Simulation summary

compound  system  functional  result
B3 MgTe  (100) face, terminated by a half layer of Mg, with Te beneath  r2SCAN+rVV10  occupied surface-state level above the bulk VBM 0.91 eV; mean in-plane tensile surface stress -0.7 N/m
clinopyroxene MnGeO3  (010) face, terminated by 2 O, with Mn beneath, from the bulk band edges  r2SCAN+U  electron affinity (EA) 4.0 eV